First-principles data

According to phonons at Γ and the response to a field (r2SCAN+rVV10), HgZnSnTe₄ in I4̄ (temperature: 600, carriers: electrons, doping: 19) has a static relative permittivity supplied to AMSET of 14.2 and an effective polar optical phonon energy of 13 meV.
At the HSE06 level, In₂AsP in I4̄2d shows a ΔH_f of -0.34 eV atom⁻¹.